1. MoMn<sub>2</sub>C<sub>2</sub> (No. 63): r²SCAN site magnetic moment (max.) 2.92 μB, μ<sub>0M</sub> 0.00 T, Fermi-level spin polarization magnitude 0.00 %, min(E<sub>non</sub>-FM) − E<sub>FM</sub> -36 meV per magnetic atom